Calculated properties

formula; space group; theory; result; experiment
rhenium osmium aluminum germanide (ReOs2Al3Ge2); P4/mmm; r2SCAN; "calculated density 11.80 g/cm³; energy of cohesion 5.64 eV atom⁻¹; DOS at the Fermi level 0.07 per eV per atom"; -
Nb-V-Bi compound Nb2VBi; P42/mmc; r2SCAN; "calculated density 10.08 g/cm³; E_hull (compound itself excluded from the hull) 116 meV atom⁻¹; energy of cohesion 4.88 eV atom⁻¹; DOS at the Fermi level 0.28 per eV per atom"; -
cesium tin hydride (Cs2SnH6); Fm-3m; r2SCAN; "calculated density 3.63 g/cm³; E_hull (compound itself excluded from the hull) 48 meV atom⁻¹; energy of cohesion 2.17 eV atom⁻¹"; -
lithium iodide (Li7I8); Cm; r2SCAN+D4; "calculated density 4.09 g/cm³; E_hull (compound itself excluded from the hull) 32 meV atom⁻¹"; -
Si7P9H3; P3; r2SCAN; "calculated density 1.83 g/cm³; E_hull (compound itself excluded from the hull) 139 meV atom⁻¹; energy of cohesion 3.70 eV atom⁻¹"; -
hafnium tin nitride (Hf3SnN); Cmcm; r2SCAN; "calculated density 12.63 g/cm³; E_hull (compound itself excluded from the hull) 15 meV atom⁻¹; energy of cohesion 6.44 eV atom⁻¹; DOS at the Fermi level 0.47 per eV per atom"; -
CaSb2S4; C2/m; r2SCAN+rVV10; "calculated density 3.44 g/cm³; E_hull (compound itself excluded from the hull) 40 meV atom⁻¹; energy of cohesion 3.77 eV atom⁻¹"; -
InSbS3; P21/m; optB86b-vdW; "calculated density 4.26 g/cm³; E_hull (compound itself excluded from the hull) 33 meV atom⁻¹"; -
NaW3Te3; C2/m; r2SCAN+rVV10; "calculated density 8.44 g/cm³; E_hull (compound itself excluded from the hull) 36 meV atom⁻¹; energy of cohesion 5.10 eV atom⁻¹"; -
alumotantite (AlTaO4); -; r2SCAN; "calculated density 7.52 g/cm³; E_hull (compound itself excluded from the hull) -27 meV atom⁻¹; energy of cohesion 7.03 eV atom⁻¹"; density = 7.47 g/cm³ (alumotantite)
Hf-Ta-W-Re compound HfTaW3Re; R3m; PBEsol; "calculated density 17.66 g/cm³; E_hull (compound itself excluded from the hull) 119 meV atom⁻¹; DOS at the Fermi level 0.65 per eV per atom"; -
ternary skutterudite Ge3Ir2Se3; R-3; r2SCAN+rVV10; "calculated density 8.82 g/cm³; E_hull (compound itself excluded from the hull) -76 meV atom⁻¹; energy of cohesion 4.95 eV atom⁻¹"; IrGe1.5Se1.5 (alloy, skutterudite-type, ordered anions, R-3): density = 8.89 g/cm³ (298 K, X-ray density)
BiTeBr; P3m1; r2SCAN+rVV10; "calculated density 6.57 g/cm³; E_hull (compound itself excluded from the hull) -38 meV atom⁻¹; energy of cohesion 2.73 eV atom⁻¹"; density = 6.65 g/cm³
TaW3O9F3; R32; r2SCAN; "calculated density 6.73 g/cm³; E_hull (compound itself excluded from the hull) 70 meV atom⁻¹; energy of cohesion 6.30 eV atom⁻¹; DOS at the Fermi level 0.28 per eV per atom"; -
lanthanum tin oxide (La5Sn2O12); C2/m; r2SCAN; "calculated density 6.19 g/cm³; E_hull (compound itself excluded from the hull) 63 meV atom⁻¹; energy of cohesion 6.19 eV atom⁻¹; DOS at the Fermi level 0.51 per eV per atom"; -
lanthanum copper bismuth antimonide (La3Cu3Bi2Sb2); I213; r2SCAN+rVV10; "calculated density 8.61 g/cm³; E_hull (compound itself excluded from the hull) 4 meV atom⁻¹; energy of cohesion 4.45 eV atom⁻¹"; -
AlGeSe3; R-3; rev-vdW-DF2; "calculated density 4.78 g/cm³; E_hull (compound itself excluded from the hull) 5 meV atom⁻¹"; -
BaPt5Si; P4/mmm; PBEsol; "calculated density 15.51 g/cm³; E_hull (compound itself excluded from the hull) 314 meV atom⁻¹; DOS at the Fermi level 0.48 per eV per atom"; -
SnBrF; P21/c; r2SCAN; "calculated density 4.65 g/cm³; E_hull (compound itself excluded from the hull) -3 meV atom⁻¹; energy of cohesion 3.46 eV atom⁻¹"; -
fluorite-type PtGa2; Fm-3m; r2SCAN; "calculated density 10.63 g/cm³; E_hull (compound itself excluded from the hull) -44 meV atom⁻¹; energy of cohesion 4.42 eV atom⁻¹; DOS at the Fermi level 0.36 per eV per atom"; -
Sr3LaGe4O12; Im-3m; r2SCAN; "calculated density 6.37 g/cm³; E_hull (compound itself excluded from the hull) 102 meV atom⁻¹; energy of cohesion 5.41 eV atom⁻¹; DOS at the Fermi level 0.04 per eV per atom"; -
lithium tin germanide (Li3SnGe2); I41/a; rev-vdW-DF2; "calculated density 4.11 g/cm³; E_hull (compound itself excluded from the hull) 29 meV atom⁻¹; DOS at the Fermi level 0.16 per eV per atom"; -
iron aluminum silicide (Fe2Al3Si); Fd-3m; r2SCAN; "calculated density 4.75 g/cm³; E_hull (compound itself excluded from the hull) 8 meV atom⁻¹; energy of cohesion 4.38 eV atom⁻¹; DOS at the Fermi level 0.32 per eV per atom"; -
calcium tantalum niobium nitride (Ca2TaNbN4); P2/m; r2SCAN; "calculated density 7.05 g/cm³; E_hull (compound itself excluded from the hull) 38 meV atom⁻¹; DOS at the Fermi level 0.35 per eV per atom"; -
IrTe2; P-3m1; r2SCAN+D4; "calculated density 10.14 g/cm³; E_hull (compound itself excluded from the hull) 38 meV atom⁻¹; DOS at the Fermi level 0.57 per eV per atom"; density = 10.3 g/cm³ (X-ray density)
Na2In3ZrTe6; R-3m; r2SCAN+rVV10; "calculated density 5.92 g/cm³; E_hull (compound itself excluded from the hull) 47 meV atom⁻¹; energy of cohesion 3.34 eV atom⁻¹; DOS at the Fermi level 0.29 per eV per atom"; -
Y6SbS6; R-3; r2SCAN; "calculated density 4.48 g/cm³; E_hull (compound itself excluded from the hull) 48 meV atom⁻¹; energy of cohesion 5.63 eV atom⁻¹; DOS at the Fermi level 0.34 per eV per atom"; -
Th4CN3; Pm-3m; r2SCAN; "calculated density 11.43 g/cm³; E_hull (compound itself excluded from the hull) 7 meV atom⁻¹; energy of cohesion 7.13 eV atom⁻¹; DOS at the Fermi level 0.39 per eV per atom"; -
ZnSe2O5; Pbcn; r2SCAN+D4; "calculated density 4.75 g/cm³; E_hull (compound itself excluded from the hull) -9 meV atom⁻¹"; -
AgGa2AsS2; Pnnm; r2SCAN; "calculated density 4.79 g/cm³; E_hull (compound itself excluded from the hull) 33 meV atom⁻¹; energy of cohesion 3.43 eV atom⁻¹"; -
strontium lanthanum bismuth sulfide (Sr5La19Bi3S29); P1; r2SCAN; "calculated density 5.40 g/cm³; E_hull (compound itself excluded from the hull) 43 meV atom⁻¹; energy of cohesion 5.49 eV atom⁻¹"; -
LiAgAl2Te4; Pc; r2SCAN; "calculated density 4.63 g/cm³; E_hull (compound itself excluded from the hull) 3 meV atom⁻¹; energy of cohesion 3.23 eV atom⁻¹"; -